Simulation summary

1. amorphous Ga2O3, O atom (bonded to 3 Ga; 3.69 Å from the defect) at interstitial H (charge -1; as a hydroxyl; nearest metals Ga at 2.5 Å, Ga at 2.5 Å, Ga at 2.7 Å, Ga at 2.9 Å and Ga at 3.1 Å): LAK on r2SCAN geometries (remark: such values missed their lab check; a learned potential made the glass; metals trap two of the electrons) NQCC C_Q for ¹⁷O 5.23 MHz
2. amorphous Ga-Zn-O with Ga:Zn = 5:1, O atom (neighbours Ga at 1.80 Å (which has 4 O), Ga at 1.86 Å (6 O), Ga at 2.33 Å (5 O); 3.69 Å from the defect) at an O vacancy (charge 0; the missing O was bonded to 3 Ga; nearest metals Ga at 1.3 Å, Ga at 1.4 Å, Ga at 3.0 Å, Ga at 3.2 Å and Ga at 3.5 Å): LAK on r2SCAN geometries (remark: such values missed their lab check; a learned potential made the glass; includes a lasting rearrangement of the glass) NQCC C_Q for ¹⁷O 3.89 MHz, EFG tensor asymmetry 0.76
3. amorphous In-Ga oxide (In:Ga = 1:2), O atom (bonded to 2 In and 1 Ga; to 3 In and 1 Ga without the defect; 2.61 Å from the defect) at interstitial H (charge +1; as a hydroxyl; nearest metals Ga at 2.4 Å, In at 2.6 Å, In at 2.7 Å, In at 2.9 Å and Ga at 3.1 Å): HSE06 on r2SCAN geometries (remark: such values missed their lab check; a learned potential made the glass) NQCC C_Q for ¹⁷O 5.62 MHz
4. In-Ga-Zn oxide (amorphous, 2:3:1 metal atomic ratio), O atom (bonded to 3 Ga; 3.62 Å from the defect) at an O vacancy holding one H (charge +1; as H on metal; the missing O was bonded to 1 In, 2 Ga and 1 Zn; nearest metals Ga at 2.0 Å, Zn at 2.1 Å, In at 2.3 Å, Ga at 2.4 Å and Ga at 3.4 Å): HSE06 on r2SCAN geometries (remark: such values missed their lab check; a learned potential made the glass; includes a lasting rearrangement of the glass) NQCC C_Q for ¹⁷O 5.19 MHz
5. amorphous Ga-Zn-O with Ga:Zn = 2:1, O atom (bonded to 2 Ga and 1 Zn at 1.81 to 2.03 Å), quenched structure 7, no defects: LAK on r2SCAN geometries (remark: such values missed their lab check; a learned potential made the glass) NQCC C_Q for ¹⁷O -4.08 MHz
6. In-Ga-Zn oxide (amorphous, 1:4:1 metal atomic ratio), O atom (neighbours Ga at 1.93 Å (which has 4 O), Ga at 1.94 Å (4 O), In at 2.33 Å (5 O), In at 2.41 Å (5 O); 2.8 Å from the defect) at an O vacancy (charge +2; the missing O was bonded to 3 Ga; nearest metals Ga at 1.7 Å, Ga at 2.3 Å, Ga at 2.3 Å, Ga at 3.4 Å and Ga at 3.6 Å): r2SCAN (remark: such values missed their lab check; a learned potential made the glass; the sign means little, as η is near 1) NQCC C_Q for ¹⁷O -2.10 MHz, EFG tensor asymmetry 0.94
7. amorphous In-Ga-Zn oxide (In:Ga:Zn = 1:3:6), O atom (bonded to 3 In and 1 Zn; 3.42 Å from the defect) at interstitial H (charge -1; as H on metal; nearest metals Zn at 1.6 Å, Zn at 1.8 Å, Ga at 2.5 Å, Zn at 3.1 Å and In at 3.2 Å): r2SCAN (remark: such values missed their lab check; a learned potential made the glass; usually not the lowest form at this charge) NQCC C_Q for ¹⁷O 3.88 MHz, EFG tensor asymmetry 0.83
8. amorphous Ga-Zn oxide (Ga:Zn = 1:1), O atom (bonded to 2 Ga and 1 Zn; 2.93 Å from the defect) at an O vacancy holding one H (charge +1; as H on metal; the missing O was bonded to 1 Ga and 3 Zn; nearest metals Zn at 2.0 Å, Zn at 2.0 Å, Ga at 2.1 Å, Zn at 2.1 Å and Ga at 3.2 Å): r2SCAN (remark: such values missed their lab check; a learned potential made the glass) NQCC C_Q for ¹⁷O 4.52 MHz, EFG tensor asymmetry 0.52